[GGA-PBEsol] Mn2FeGaN (P4/mmm) (remark: doubtful: it relaxed to a cell whose proportions differ from the given one's by over 8%): near-Fermi-level density of states (DOS, window half-width ≈ 0.2 eV) = 0.811 states/eV per atom, spin polarisation of the electronic states near the Fermi level = -19.35 %, largest single-site spin moment (m_max) = 1.157 μB
[GGA-PBEsol] MnPtSn (F-43m), same cell size and shape as UPtSn: magnetization M = 1.36 μ_B/atom; vs experiment: unstrained MnPtSn (F-43m): saturation moment per atom = 1.17 μB (ground state)
[DFT-LDA] FePtPdNi (I-4m2): magnetization M = 1.06 μ_B/atom
[PET-OMat-S (machine-learned potential)] Ca2Co2CuO5 (Amm2), (001) biaxial strain, ε = +1%: V/N = 12.5 Å3/atom